Simulation summary

Formula, Space group, Case, Functional, Remark, Result
In3AlAs4, P-43m, "interstitial Mg, an ordered alloy", DD-RSH-CAM, -, "shortest Mg–As bond length, q = +2 2.59 Å"
CuAu-ordered GaAlAs2, P-4m2, "interstitial Mg, an ordered alloy", DD-RSH-CAM, the guest may have taken a host atom's site, "shortest Mg–As bond length, q = 0 2.45 Å"